| crystal | symmetry | case | method | remark | specific surface energy [J m⁻²] | experiment |
|---|---|---|---|---|---|---|
| L10 PtFe | P4/mmm | (110) surface, 9.5 Å film | AM05 | doubtful: it includes the strain energy of another functional's geometry | 2.69 | - |
| Pd2Au3Ag | C2/m | (100) surface, 9.3 Å film | GGA-PBEsol | - | 1.22 | - |
| KHS | No. 11 | (110) surface plane, 9.5 Å film | MACE-MPA-0 (machine-learned potential) | - | 0.12 | - |
| Ta₂BP | No. 166 | (112̄0) surface plane, 10.0 Å film | SevenNet-l3i5 (machine-learned potential) | - | 2.03 | - |
| ZnLiSb | No. 186 | (112̄0) surface plane, 4.3 Å film | GGA-PBEsol | doubtful: it includes the strain energy of another functional's geometry | 0.60 | - |
| PdPtGe₂ | No. 31 | (010) surface plane, 17.2 Å film | GGA-PBE | doubtful: it includes the strain energy of another functional's geometry | 1.22 | - |
| WZnO₄ | No. 13 | (001) surface plane, 4.9 Å film | GGA-PBEsol | - | 0.76 | - |
| quartz-type GeO₂ | - | (0001) surface plane, 11.2 Å film | r²SCAN | doubtful: it includes the strain energy of another functional's geometry | 1.23 | - |
| D022 TiAl3 | I4/mmm | (100) surface, 7.6 Å film | SevenNet-l3i5 (machine-learned potential) | - | 1.53 | - |
| corundum-type In2O3 | R-3c | (0001) surface, 9.7 Å film | WC | doubtful: it includes the strain energy of another functional's geometry | 1.16 | - |
| ordered Zr₀.₂₅Ti₀.₇₅O₂ | No. 65 | (010) surface plane, 9.8 Å film | DFT-LDA | - | 1.08 | - |
| CuTa | No. 166 | (112̄0) surface plane, 9.8 Å film | DFT-LDA | doubtful: it includes the strain energy of another functional's geometry | 2.14 | - |
| Bi₄PO₄Cl | No. 12 | (010) surface plane, 5.8 Å film | SevenNet-l3i5 (machine-learned potential) | - | 0.45 | - |
| TiAl | P-6m2 | (11-20) surface, 10.1 Å film | GGA-PBE | - | 1.47 | - |
| hexagonal InN | - | (101̄0) surface plane, 12.3 Å film | TPSS | doubtful: it includes the strain energy of another functional's geometry | 1.28 | - |
| alpha-quartz BeF₂ | No. 152 | (0001) surface plane, 10.4 Å film | GGA-PBE | doubtful: it includes the strain energy of another functional's geometry | 1.14 | - |
| TaC | No. 186 | (101̄0) surface plane, 14.7 Å film | GGA-PBEsol | - | 2.27 | TaC (phase not stated): mean surface energy 1.29 J/m² (1373 K) |
| hR3-CaSi₂ | - | (101̄1) surface plane, 19.4 Å film | GGA-PBEsol | - | 1.03 | - |
| YScN2 | P4/mmm | (110) surface, 14.2 Å film | WC | doubtful: it includes the strain energy of another functional's geometry | 1.13 | - |
| WHfN₂ | No. 187 | (112̄0) surface plane, 7.3 Å film | PET-OMat-S (machine-learned potential) | - | 1.99 | - |
| Cd₂Pb₃Te₅ | No. 12 | (100) surface plane, 12.8 Å film | PET-OMAD-S (machine-learned potential) | - | 0.35 | - |
| Mo2Co2Ni | I4/mmm | (110) surface, 3.7 Å film | GGA-PBEsol | - | 2.83 | - |
| TiMo2Si6 | C222 | (001) surface, 19.4 Å film | GGA-PBE | doubtful: it includes the strain energy of another functional's geometry | 2.13 | - |
| In2AsSb | P3m1 | (11-20) surface, 9.0 Å film | revPBE+D3(BJ) | doubtful: it includes the strain energy of another functional's geometry | 0.54 | - |